Within r2SCAN, a (001) film of Ir2In5 (about 11 Å thick, with La for the outermost In) is found to have a vacuum work function of 4.06 eV. Within PBEsol, a neutral Y vacancy (13-fold site) in a sheet of Y2OBr2 (20-atom cell) (remark: doubtful) is found to have a vacuum work function of 4.26 eV. Within AM05, a (001) film of CaNiIn2 (about 8 Å thick, with Al for the outermost In) is found to have a vacuum work function of 3.69 eV. The (001) surface of Sc2N [I41/amd] (7.1 Å film) was studied in LDA, where its vacuum work function equals 2.42 eV. Within PBEsol, the (101̄1) surface plane of trigonal Cu₂LaP₂ [P3̄m1] (12.1 Å film) is found to have a vacuum work function of 4.06 eV. The (001) surface plane of tetragonal Al₈In [I4/mmm] (6.0 Å film) was studied in TASK, where its vacuum work function equals 4.46 eV. The (0001) surface of Ir [P63/mmc] (11.1 Å film) was studied in WC, where its vacuum work function equals 5.69 eV. Experimentally, Ir (fcc, Fm-3m) has a work function of 5.27 eV. The (110) surface plane of tetragonal HfP₂Sc [I4₁/amd] (3.7 Å film) was studied in HSE06, where its vacuum work function equals 3.58 eV. A neutral Sb-site vacancy in a sheet of Cu₂Sb₂Se₅ (36-atom cell) was studied in HSE06 (remark: doubtful), where its vacuum work function equals 5.83 eV. Within r2SCAN+SOC, the (100) surface of Hf2Nb3TiC6 [C2/m] (14.3 Å film) is found to have a vacuum work function of 3.51 eV. Within r2SCAN, the (112̄0) surface plane of rhombohedral Ag₃Cu₄ [R3̄m] (6.8 Å film) (remark: doubtful: the k-mesh, or the interpolation on it, may be too coarse) is found to have a vacuum work function of 4.24 eV. Within PBEsol, the (101̄0) surface plane of hexagonal MgPtSn [P6̄2m] (4.3 Å film) (remark: doubtful: this method may have relaxed the cell to another structure than the given one) is found to have a vacuum work function of 4.04 eV. Within PBEsol, the (110) surface plane of tetragonal AgAl₅Co₄ [P4/mmm] (4.0 Å film) is found to have a vacuum work function of 4.75 eV. Within PBEsol, the (101̄0) surface plane of hexagonal In₅PtY₃ [P6̄2m] (12.8 Å film) is found to have a vacuum work function of 3.66 eV. The (001) surface of InSn3Bi [P21/m] (8.7 Å film) was studied in HSE12s+SOC, where its vacuum work function equals 4.20 eV. The (101) surface plane of tetragonal Bi₂CoTi₄ [I4/mcm] (6.5 Å film) was studied in r2SCAN, where its vacuum work function equals 3.66 eV.